{"formula": "SmAgCu4", "sg": "F-43m", "case": "Au substituting for Ag, 1 in 4", "xc": "PBEsol", "remark": "not the ground state", "ΔE_sub [eV]": -0.6}
{"formula": "(001)-oriented monoclinic Ni3Zn2Sn2 surface", "sg": "C2/m", "case": "thickness t = 9.4 Å", "xc": "LDA", "calculated E_gap [eV]": 0.0}